Computed values

| compound | system | functional | remark | Ni 2p3/2 CLS relative to the substrate component [eV] |
|---|---|---|---|---|
| pristine (010) facet of Pnma NiSi (smallest lattice constant b) | surface Ni atom (bonded to 4 Si, and to Cl and W of the adsorbate; 0.2 Å above the adsorbate-free surface's top heavy atom) beside intact adsorbed WCl5, surface coverage 0.89 nm⁻² | PBEsol ΔSCF on r²SCAN+rVV10 geometries | its lab check passed, but had no case like this; the thin slab distorts; the surface is metastable, as it has a lower form; at best metastable, as a reacted form is lower | -0.75 |